Calculated properties

crystal & symmetry & method & avg. NN distance at the Ga site (4 neighbors) [Å] \\
\hline
monoclinic ordered In$_{0.75}$Ga$_{0.25}$N & Pm, no. 6 & DFT-PBEsol & 1.992 \\
GaAlP2 & Cm & DFT-PBEsol & 2.359 \\
Ga3Se2S & Cm & PBE+D3(BJ) & 2.435 \\
Ga2SeS & Cm & PBE+D3(BJ) & 2.428 \\
monoclinic ordered Ga$_{0.75}$Al$_{0.25}$N & Pm, no. 6 & DFT-r2SCAN & 1.946 \\